Simulation summary

When a surface Si atom (bonded to 4 O, and to O of the adsorbate; 1.5 Å below the adsorbate-free surface's top heavy atom) beside intact adsorbed SiMe3(OMe) on amorphous SiO$_{2}$ after drying, with 1.4 free OH/nm² and exposed, strained Si centers (coverage 0.69 per nm²) is calculated with PBEsol ΔSCF on r²SCAN+rVV10 geometries (remark: its lab check passed, but had no case like this; one small patch, and a learned potential made the glass; the surface is metastable, as it has a lower form), the Si 2p3/2 core ionization energy (relative to the vacuum level of the surface with no adsorbate, calibrated using one experimental peak) is 109.15 eV and the ΔE$_{B}$(Si 2p3/2) relative to the substrate line is 0.58 eV.

We ran r²SCAN ΔSCF on r²SCAN+rVV10 geometries on a surface Si atom (bonded to 3 Si, and to N of the adsorbate; 0.4 Å below the adsorbate-free surface's top heavy atom) beside intact adsorbed HNMe2 on clean Si(100)-p(2×2) surface with asymmetric dimers (coverage 0.85 per nm²) and found that its Si 2p3/2 core ionization energy (relative to the vacuum level of the surface with no adsorbate, calibrated using one experimental peak) is 104.97 eV, its ΔE$_{B}$(Si 2p3/2) relative to the substrate line is 0.72 eV, its ΔBE_initial(Si 2p3/2) vs. substrate peak is 0.58 eV and its relaxation contribution to the Si 2p3/2 chemical shift with respect to the substrate peak is 0.14 eV.

When a surface Si atom (bonded to 3 N, and to N of the adsorbate; 0.2 Å below the adsorbate-free surface's top heavy atom) beside intact adsorbed SiMe3(NMe2) on pristine (0001) facet of β-phase Si$_{3}$N$_{4}$ (coverage 0.67 per nm²) is calculated with PBEsol ΔSCF on r²SCAN+rVV10 geometries (remark: its lab check passed, but had no case like this; the surface is metastable, as it has a lower form; at best metastable, as a reacted form is lower), the Si 2p3/2 core ionization energy (relative to the vacuum level of the surface with no adsorbate, calibrated using one experimental peak) is 106.83 eV and the ΔE$_{B}$(Si 2p3/2) relative to the substrate line is 0.10 eV.

When a surface Si atom (bonded to 3 Co and Si, and to N of the adsorbate; level with the adsorbate-free surface's top heavy atom; one of 2 alike) beside intact adsorbed SiMe2(NMe2)2 on bare CoSi2(111), ending in a Si-Co-Si trilayer (coverage 0.91 per nm²) is calculated with r²SCAN ΔSCF on r²SCAN+rVV10 geometries (remark: its lab check passed, but had no case like this), the binding energy E$_{b}$ of the silicon 2p3/2 level with respect to the Fermi energy after calibration to one experimental line is 99.34 eV, the ΔE$_{B}$(Si 2p3/2) relative to the substrate line is -0.05 eV, the ΔBE_initial(Si 2p3/2) vs. substrate peak is 0.11 eV and the relaxation contribution to the Si 2p3/2 chemical shift with respect to the substrate peak is -0.16 eV.

We ran PBEsol ΔSCF on r²SCAN+rVV10 geometries on a Si atom (in ClH2Si; bonded to 2 H and Cl, and to O of the surface) of reacted SiH2Cl2 (split into ClH2Si (on O) and Cl (on Mo)) on Mo(110)-(2×1) with 0.5 ML of O in threefold hollow sites (coverage 0.89 per nm²) (remark: its lab check passed, but had no case like this; other products may be lower) and found that its binding energy E$_{b}$ of the silicon 2p3/2 level with respect to the Fermi energy after calibration to one experimental line is 102.03 eV.

When a surface Si atom (bonded to 4 Ti and Si, and to Al of the adsorbate; level with the adsorbate-free surface's top heavy atom) beside intact adsorbed AlEt3 on clean (001)-oriented C54 TiSi$_{2}$ surface (coverage 0.64 per nm²) is calculated with r²SCAN ΔSCF on r²SCAN+rVV10 geometries (remark: its lab check passed, but had no case like this; the thin slab distorts; the surface is metastable, as it has a lower form), the binding energy E$_{b}$ of the silicon 2p3/2 level with respect to the Fermi energy after calibration to one experimental line is 98.97 eV, the ΔE$_{B}$(Si 2p3/2) relative to the substrate line is 0.00 eV, the ΔBE_initial(Si 2p3/2) vs. substrate peak is 0.12 eV and the relaxation contribution to the Si 2p3/2 chemical shift with respect to the substrate peak is -0.12 eV.

We ran r²SCAN ΔSCF on r²SCAN+rVV10 geometries on a Si atom (bonded to 3 H and Cl) of intact adsorbed SiH3Cl on (2×2)-O_hcp/Ru(0001) at θ_O = 0.25 (coverage 0.99 per nm²) (remark: its lab check passed, but had no case like this; at best metastable, as a reacted form is lower) and found that its binding energy E$_{b}$ of the silicon 2p3/2 level with respect to the Fermi energy after calibration to one experimental line is 101.40 eV.

We ran r²SCAN ΔSCF on r²SCAN+rVV10 geometries on a Si atom (in H4NSi3; bonded to H and N, and to 2 Ru and Al of the surface) of reacted trisilylamine (split into H4NSi3 (on Al and Ru) and 5 × H (on Ru)) on clean RuAl(110) surface (coverage 1.00 per nm²) (remark: its lab check passed, but had no case like this; other products may be lower) and found that its binding energy E$_{b}$ of the silicon 2p3/2 level with respect to the Fermi energy after calibration to one experimental line is 99.30 eV.